Calculated properties

A W substitutional on Zr in HfZrO4 (space group P21) (an ordered alloy) was studied in DD-RSH-CAM (remark: a further charge may be stable), where its maximum stable charge state, q_max equals 2 e.
Within RPBE//r²SCAN+rVV10, the reaction Sc (adatom) + Ga (top layer) → Sc (top layer) + Ga (adatom) (an adatom's exchange into the top layer) on clean GaN (11-20) (1.14 nm² cell) (remark: not checked against measurements) is found to have a ΔE_rxn of -1.82 eV and a ΔE to the best-site product found of -2.01 eV.
Within r2SCAN, an O atom (bonded to 3 In and 1 Ga; 3.91 Å from the defect) at interstitial H (charge -1; as a hydroxyl; nearest metals Ga at 2.4 Å, Zn at 2.6 Å, In at 2.8 Å, Zn at 3.3 Å and Zn at 3.4 Å) in a-InGaZnO4 (low density, 4.75 g/cc) (remark: not checked against measurements; a learned potential made the glass; metals trap two of the electrons, and in HSE06 such forms are almost never as stable as charge +1; includes a lasting rearrangement of the glass; without the cell's charged background, about 0.2 eV higher per unit of positive charge; with the core hole its sign may differ) is found to have an O 1s XPS binding energy shift (initial-state approximation) referenced to the mean of all O sites in the defect-free film of -0.34 eV and an initial-state oxygen 1s core-electron binding energy minus that of the same atom without the defect of -0.04 eV.
Within detailed balance with unit sticking on RPBE//rev-vdW-DF2, MoOCl3 adsorbed on Si-terminated Mo3Si(110) (remark: the same calculation in rev-vdW-DF2 missed its lab check on binding energies) is found to have a log₁₀ of the desorption rate coefficient in s⁻¹ at 200 °C of 8.0, a log₁₀ of the desorption rate coefficient in s⁻¹ at 300 °C of 10.0 and a log₁₀ of the desorption rate coefficient in s⁻¹ at 400 °C of 11.4.
Within r2SCAN, W at an interstitial site in wurtzite GaN (net spin 2 μB at charge +2 and 1 μB at charge +1, in a metastable form at charge +1) (remark: from an extrapolated curve; such barriers missed their lab check, and real ones can be far lower) is found to have a classical electron trapping barrier from configuration-coordinate potential energy curves, defect charge +2 before capture of 0.08 eV, a Marcus activation energy for electron capture by the defect in charge state +2 of 0.08 eV and a Marcus barrier for valence-band hole capture by the +1 charge state of 1.48 eV.
Within DD-PBE0 on HSE06 geometries, a vacancy of Si next to interstitial H in 3C-SiC (space group F-43m) (3C polytype, charge 0, spin 3/2, about C3v symmetry, nucleus: C with 1 H at 1.10 Å and 3 Si at 1.87 Å, 3.34 Å from the atom with the most spin) (remark: a state with opposed spins is lower; not HSE06's ground state) is found to have an isotropic ¹³C hyperfine coupling constant of 5.36 MHz, a b(¹³C) (where A∥ = a + 2b) of 1.81 MHz and a site spin magnetisation (Voronoi-cell integration) of 0.042 electrons.
(cyclopentadienyl)tris(dimethylamido)hafnium adsorbed on a full inhibitor layer of pyridine (bound by pyridine → pyridine*; 2.5 per nm²), less one molecule per cell, on clean (0001) facet of Ru (1.57 nm² cell, gas at 10 Pa) was studied in transition-state theory on rev-vdW-DF2//r²SCAN+rVV10 (remark: not checked against measurements; with estimated vibrations), where its log10 of the equilibrium site occupancy (fraction of sites) by the intact molecule at 250 °C, neglecting reactions equals -2.8.
The reaction O-H* + HfCp(NMe2)3 → O-Hf(C5H5)(NMe2)2* + HNMe2 (HfCp(NMe2)3 = (cyclopentadienyl)tris(dimethylamido)hafnium) at a full inhibitor layer of hexafluoroacetylacetone (enol) (bound by Hhfac + OH* → C5HO2F6* + H2O; 2.5 per nm²) on amorphous HfO2 with 6.7 OH per nm² (1.19 nm² cell, gas at 10 Pa) was studied in transition-state theory on r²SCAN+rVV10 (remark: not checked against measurements; from a constrained structure, not a true saddle; one patch of a glass that a learned potential made; with estimated vibrations), where its log₁₀ of the Arrhenius prefactor for the surface reaction starting from the adsorbed state, in s⁻¹, at 250 °C equals 8.1 and its lg(k/s⁻¹) for the reaction starting from the adsorbed state, 250 °C equals -34.2.
A Zn atom (bonded to 4 O; 3.19 Å from the defect) at an O vacancy holding one H (charge +1; as H on metal; the missing O was bonded to 1 In and 2 Zn; nearest metals Zn at 1.9 Å, In at 2.1 Å, Zn at 2.4 Å, Zn at 3.0 Å and Zn at 3.0 Å) in amorphous In-Ga-Zn-O (In:Ga:Zn = 1:3:6) was studied in r2SCAN (remark: such values missed their lab check; a learned potential made the glass), where its ⁶⁷Zn NQCC (C_Q) equals -20.8 MHz and its η (EFG) equals 0.79.
pseudomorphic Ru on a MoS2 monolayer (3 monolayers) was studied in r²SCAN+rVV10, where its surface work function equals 4.25 eV, its shortest distance between the first layer and substrate S atoms equals 2.22 Å, its Bader charge per atom in the first layer equals 0.17 e, its surface-layer spin moment per atom, magnitude, from Hirshfeld analysis equals 1.79 μB and its d-band center of the top layer relative to the Fermi level equals -1.36 eV.
Within LC-ωPBE-D3(BJ)/SMD//B3LYP-D4, the aqueous oxidation of the Ge-Si bond of GeH2-Si on an edge of a ten-atom cage cut from silicon and capped with H, as on a (100) face, with Si elsewhere (a cluster model of SiGe) by HO2⁻ (3 further explicit waters, etchant at 1 mol/L, multistep oxidation) (remark: this method missed its lab check; ωB97M-V's barriers for Ge and SiGe are far above those from measured etch rates) is found to have an effective activation Gibbs energy at 25 °C (maximum rise above the lowest preceding minimum, reactants included) of 93.1 kJ mol⁻¹ and a log10 of the Eyring rate constant per bond (s⁻¹) at 25 °C and 1 M etchant of -3.5.
Within rev-vdW-DF2, C adatom layer on the (111) face of iridium (1.03 nm² cell) (remark: a forced packing, past saturation) is found to have a φ (coverage 15.5 nm⁻²) of 6.44 eV and an adsorbate Bader charge, averaged over the adlayer, at 15.5 adsorbates/nm² of -0.27 e.
the reaction [Zn(NH3)2(H2O)4]²⁺ + NH3 ⇌ [Zn(NH3)3(H2O)3]²⁺ + H2O in aqueous solution was studied in PBE0-D3(BJ)/SMD//B3LYP-D4 with no outer waters (remark: the same calculation in ωB97M-V/SMD missed its lab check; the method's mean absolute error on like measurements is 8.8 log units), where its log K for binding at 25 °C equals 4.9.
The reaction O-H* + Ru(EtCp)2 → O-Ru(EtCp)* + EtCpH (Ru(EtCp)2 = bis(ethylcyclopentadienyl)ruthenium) at a full inhibitor layer of dichlorodimethylsilane (bound by SiMe2Cl2 + H* → SiC2H6Cl* + HCl; 2.8 per nm²) on a-SiO2 (4.1 OH/nm²) (1.45 nm² cell, gas at 10 Pa) was studied in transition-state theory on HSE06-D3(BJ)//r²SCAN+rVV10 (remark: not checked against measurements; one patch of a glass that a learned potential made; the slab has a lower form; with estimated vibrations), where its base-10 logarithm of the per-site net rate in s⁻¹ at 150 °C, assuming no competing reactions equals -27.0, its base-10 logarithm of the per-site net rate in s⁻¹ at 250 °C, assuming no competing reactions equals -22.5 and its base-10 logarithm of the per-site net rate in s⁻¹ at 350 °C, assuming no competing reactions equals -19.4.
An O atom (bonded to 3 In and 1 Zn; 2.85 Å from the defect) at interstitial H (charge -1; as H on metal; nearest metals Ga at 1.7 Å, In at 1.8 Å, Zn at 2.7 Å, In at 3.2 Å and In at 3.3 Å) in amorphous In-Ga-Zn-O (In:Ga:Zn = 3:1:1) was studied in LAK on r²SCAN geometries (remark: such values missed their lab check; a learned potential made the glass; usually not the lowest form at this charge), where its C_Q(¹⁷O) equals -1.52 MHz.
Within r²SCAN ΔSCF on r²SCAN+rVV10 geometries, a C atom (bonded to 3 H and C; one of 8 alike) of intact adsorbed Ti(OiPr)4 on β-Si3N4(0001) surface with 6.0 NH2 and 6.0 NH groups per nm² (coverage 0.67 per nm²) (remark: not checked against measurements) is found to have a core-level C 1s binding-energy shift (relative to C bonded to 3 H and C in gaseous Ti(OiPr)4) of -1.22 eV, an initial-state part of the C 1s shift (relative to C bonded to 3 H and C in gaseous Ti(OiPr)4) of -0.55 eV and a final-state (screening) part of the C 1s shift (relative to C bonded to 3 H and C in gaseous Ti(OiPr)4) of -0.67 eV.
A Si atom (bonded to 3 O at 1.62 to 1.64 Å and 1 Si at 2.48 Å; 1.2 Å from the defect's centre; 2.9 Å into the amorphous SiO2 from the interface) at an O vacancy (charge 0; 3.9 Å into the amorphous SiO2 from the interface) in a stack of SiO2/Si(001) interface was studied in HSE06 ΔSCF (remark: atoms' shifts narrowly missed their lab check; one small model of the interface; the frozen core made Si's shifts 12% too large in test molecules), where its defect-induced shift in the Si 2p binding energy of the same atom equals -0.44 eV.
Si (Fd-3m) with In on 1.85% of the Si sites (9.2×10²⁰ cm⁻³) (periodic array of neutral dopants, at the undoped r2SCAN lattice, no spin-orbit coupling) was studied in r2SCAN (remark: not checked against measurements), where its shift of the valence band maximum on doping, referenced to the host atomic cores equals 0.302 eV, its band-unfolding weight of the VBM state equals 71 %, its projection of the VBM state onto In equals 13 %, its CBM energy of the doped crystal relative to the pristine CBM, after alignment at the host cores equals 0.057 eV, its band-unfolding weight of the CBM state equals 97 % and its CBM weight on In equals 2.2 %.
Within RPBE//r²SCAN+rVV10, the reaction 1/2 H2(g) → H(surface) on restructured bare (010) surface of β-Ga2O3 following adsorption of 2.9 hydrogen atoms per square nanometer (1.37 nm² cell) (remark: not checked against measurements; a rebuilt layer, which a real surface needn't reach) is found to have a mean reaction energy between zero coverage and this coverage of -0.43 eV.
Ir3Sn7 (space group Im-3m) (r2SCAN structure) was studied in HSE06 + Boltzmann transport with a constant mean free path (remark: not checked against measurements; its Fermi surface is small, so slight doping could change this greatly), where its Δρ⊥/ρ0 (orbital, averaged over three axes, Bλ = 100 T·nm) equals 5.6 %, its Δρ⊥/ρ0 (orbital, averaged over three axes, Bλ = 1000 T·nm) equals 320 %, its longitudinal Lorentz-force magnetoresistance Δρ/ρ0 (three-axis mean, B × mean free path = 100 T nm) equals 0.72 % and its longitudinal Lorentz-force magnetoresistance Δρ/ρ0 (three-axis mean, B × mean free path = 1000 T nm) equals 3.6 %.
Within optB88-vdW//rev-vdW-DF2, the reaction Rh(acac)3* + H* → Rh(acac)2* + Hacac* on Rh(111) precovered with 7.6 H per nm² (1.57 nm² cell, Hacac: acetylacetone (enol), acac: acetylacetonate) (remark: the same calculation in rev-vdW-DF2 missed its lab check on clean surfaces' barriers; the barrier may be too high, as the path starts above the reactants' lowest state; DFT didn't follow the whole path; the clean surface's cell may differ in width; the clean surface's value is doubtful) is found to have a change in transition-state energy from the clean surface, with both energies relative to the gas of 0.53 eV.
The reaction O-H* + GaMe3 → O-GaMe2* + CH4 (GaMe3 = trimethylgallium) at a full inhibitor layer of aniline (bound by aniline + OH* → C6H6N* + H2O; 4.5 per nm²), less one molecule per cell, on a-Al2O3 (7.2 OH/nm²) (1.11 nm² cell, gas at 10 Pa) was studied in transition-state theory on optB88-vdW//r²SCAN+rVV10 (remark: not checked against measurements; a higher saddle may lie on the way; one patch of a glass that a learned potential made; the slab has a lower form; with estimated vibrations), where its Arrhenius activation energy Ea with the adsorbed state as initial state, T = 250 °C equals 1.25 eV, its lg(k/s⁻¹) for the reaction starting from the adsorbed state, 250 °C equals -3.5, its decadic logarithm of the reverse reaction rate constant, k in s⁻¹, at 250 °C equals -4.6 and its log10 γ (γ = reaction probability per collision) at 250 °C equals -10.8.
Within scalar-relativistic MP2, an isolated pair of neutral Rh and In atoms (lowest electronic state found, head-on collision, by centre-of-mass energy) (remark: not checked against measurements) is found to have a minimum interatomic separation R_min in a collision at 1 eV of 1.864 Å, a minimum interatomic separation R_min in a collision at 3 eV of 1.805 Å, a minimum interatomic separation R_min in a collision at 10 eV of 1.660 Å, a minimum interatomic separation R_min in a collision at 30 eV of 1.464 Å, a minimum interatomic separation R_min in a collision at 100 eV of 1.205 Å and a minimum interatomic separation R_min in a collision at 300 eV of 0.951 Å.
A free-standing 1.86 nm thick (111) film of Cu (space group Fm-3m) (9 atomic layers, with 9 O atoms/nm² adsorbed in an ordered layer on the top face) was studied in r2SCAN (remark: this method missed its lab check on elements' work functions; magnetic here, unlike the bulk, perhaps spuriously), where its electron work function W, mean of the top and bottom sides equals 5.80 eV.